Computed values

| compound | functional | remark | harmonic specific heat at 500 K [J g⁻¹ K⁻¹] | harmonic specific heat at 600 K [J g⁻¹ K⁻¹] |
|---|---|---|---|---|
| amorphous FeZrSiB (atomic ratio Fe:Zr:Si:B = 62:10:20:8) | DFT-r2SCAN | a learned potential made the glass | 0.473 | 0.480 |